Simulation summary

| Compound | System | Method | Remark | Result |
|---|---|---|---|---|
| non-crystalline Ga-Zn oxide of metal composition Ga:Zn = 1:1 | Ga atom (bonded to 4 O; 3.41 Å from the defect) at interstitial H (charge -1; as H on metal; nearest metals Zn at 1.6 Å, Zn at 1.6 Å, Ga at 2.7 Å, Ga at 3.0 Å and Ga at 3.4 Å) | r2SCAN | not checked against measurements; a learned potential made the glass; usually not the lowest form at this charge; includes a lasting rearrangement of the glass; without the cell's charged background, about 0.2 eV higher per unit of positive charge; with the core hole its sign may differ | initial-state gallium 1s core-electron binding energy minus its mean value in the film without defects -0.04 eV; initial-state Ga 1s core-level binding energy shift relative to the same atom in the defect-free structure 0.19 eV |
| perovskite BaTiO3/BaSnO3 (110) superlattice | 3 and 1 cation planes in turn, stress-free, space group Pmm2, pseudocubic axes a ≤ b, single domain at 0 K and fixed strain | LDA | the same calculation in r2SCAN+rVV10 missed its lab check; the cell is polar, so this may be a frozen ferroelectric's response | mean static dielectric constant ε0 66.8; static k value (out of plane) 61.3; zero-frequency relative permittivity along a 86.5; total (electronic + ionic) dielectric constant along b 86.5; εc(0) 27.4 |
| 5-layer WSe2 slab with the stacking sequence AbA-BaB-AcA-BaB-AbA | stacking written from the bottom layer up, anion sites capitalized | rev-vdW-DF2 | not checked against measurements; sensitive to the choice of valence shells | interlayer adhesion energy per interface 22.79 meV/Å² |
| hexagonal La2O3 | Zr substituting for La paired with Al substituting for La (ZrLa–AlLa), charge 0, spin 1/2, about Cs symmetry, nucleus: La with 7 O at 2.39 to 2.74 Å, 3.54 Å from the atom with the most spin, mean of 2 alike | PBEsol on HSE06 geometries | hardly checked against measurements for such a metal; this charge is never the stable one; the isotropic part lacks core polarization | A_iso(¹³⁹La) 5.56 MHz; lanthanum-139 axial hyperfine parameter b (with A∥ = a + 2b) 4.32 MHz |
| clean (1-102)-oriented α-Al2O3 surface | surface O atom (bonded to H and 3 Al; donating an H bond to Br; 0.1 Å above the adsorbate-free surface's top heavy atom) beside reacted HBr (split into Br (on Al) and H (on O)), coverage 0.82 × 10¹⁴ cm⁻² | r²SCAN+rVV10 | other products may be lower | bond length d(O-H) 0.99 Å; distance from O to its nearest bonded Al neighbour 1.85 Å; d_max(O–Al) 2.17 Å; H···Br distance of the donated hydrogen bond 2.16 Å |
| Pd dissolved interstitially in a-SiCN:H with 39% H | averaged over the lowest-energy site in each cell | HSE06 on r²SCAN geometries | not checked against measurements; the glass is a bond-switching model | (0/+2) charge transition level above the VBM 0.89 eV; (-1/0) charge transition level above the VBM 3.84 eV |
| substitutional Ti_Si near the interface of SiO2 on a Si3N4 substrate | at a depth of 1.1 Å in amorphous SiO2 from interface 2, with 1 N and 3 O nearest neighbors | HSE06 | one site in one model; this method missed its lab check | isotropic part of the 47Ti hyperfine tensor at the atom with the largest spin, charge state -1 30.1 MHz |
| (101) surface of α-cristobalite SiO2 with a single-silanol density of 4.9 nm⁻² | C atom (in C6H16HfN2; bonded to 3 H and N; one of 2 alike) of the adsorbed product of the step O-Hf(NEtMe)3* + H → O-Hf(NEtMe)2* + HNEtMe (earlier: Hf(NEtMe)4 binds at O-H and loses NEtMe as HNEtMe), coverage 0.61 × 10¹⁴ cm⁻² | PBEsol ΔSCF on r²SCAN+rVV10 geometries | not checked against measurements; the product may have lower forms | core-level C 1s binding-energy shift relative to C bonded to 3 H and N in gaseous Hf(NEtMe)4, a mean over 4 such atoms 0.13 eV |
| N dangling bond backed by two Al and one Ga, with the N replaced by Se, near the SiO2/polar Al0.25Ga0.75N interfaces | interface 2 (SiO2 on N-polar Al0.25Ga0.75N(000-1)), 1.0 Å into the Al0.25Ga0.75N | r2SCAN | one site in one model; one charge is only metastable; includes a wider rearrangement of the stack; its depth differs with its charge; the same calculation in HSE06 missed its lab check | thermodynamic charge-state transition energy (+2/+1) from the valence band top of Al0.25Ga0.75N -0.15 eV; thermodynamic charge-state transition energy (+2/0) from the valence band top of Al0.25Ga0.75N -0.09 eV |
| thermal Ir ALD on Ir(211) with (EtCp)Ir(CHD) as the precursor and N2H4 as the co-reactant | doses: 10 Pa for 2 s then 100 Pa for 10 s, with 5 s purges, chd: 1,3-cyclohexadiene | a mean-field microkinetic model on RPBE//rev-vdW-DF2 (worse than guessing on published processes) | this model missed its lab check; every site acts as a step edge in the model; the precursor already loosens a ligand as it lands; the model has no sink for the precursor's carbon, so any that stays limits growth; unlimited, CVD-like growth from an endless supply of gas, with solid C favoured | net growth per cycle (GPC) of Ir at 400 °C 120 atoms/nm² |
| zinc blende InP | As substituting for In (AsIn), charge +1, spin 1/2, about Td symmetry, nucleus: In with 4 P at 2.55 to 2.61 Å, 2.61 Å from the atom with the most spin, mean of 12 alike | HSE06 | - | local spin population from Voronoi analysis 0.006 electrons; d-projected spin magnetization within the atom's PAW sphere 0.003 electrons |
| (110) surface of CuCl | ligand transfer Cl* + Zn(C2H5)2 → C2H5* + ZnCl(C2H5), which hands C2H5 to a top Cu atom (originally bonded to 3 Cl), in-plane supercell area: 1.60 nm2 | HSE06-D3(BJ)//r²SCAN+rVV10 | r2SCAN+rVV10 missed its lab check on barriers; other bonds change too; the product has a lower form; the saddle may be that of another motion; the whole slab distorted, so it may not be the real surface | max_(i<j) (Ej − Ei) along the reaction path, including desorption 1.99 eV |